PBEsol on HSE06 geometries gives Hg_Al in w-AlN (charge +1, spin 1, about Cs symmetry, nucleus: Al with 4 N at 1.88 to 1.90 Å, 1.9 Å from the atom with the most spin, mean of 2 alike) an e²qQ/h of ²⁷Al of 4.16 MHz and a N↑ − N↓ in the atom's Voronoi cell of 0.001 electrons.

PBEsol on HSE06 geometries predicts that Mg on Al's site in theta-Al2O3 (space group C2/m) (charge 0, spin 1/2, on the Al site with 6 O at a mean 1.93 Å, about C1 symmetry, nucleus: Al with 4 O at 1.73 to 1.83 Å, 1.83 Å from the atom with the most spin) (remark: HSE06, which gave the structure, may spread the hole too far) has an e²qQ/h of ²⁷Al of 8.05 MHz and a N↑ − N↓ in the atom's Voronoi cell of -0.002 electrons.